Simulation summary

## Ca2Rh2ZnAl (Ibam)
r²SCAN results
stiffness matrix element C11: 87.8 GPa
stiffness matrix element C12: 49.9 GPa
stiffness matrix element C13: 48.9 GPa
stiffness matrix element C22: 77.4 GPa
stiffness matrix element C23: 51.6 GPa
stiffness matrix element C33: 90.4 GPa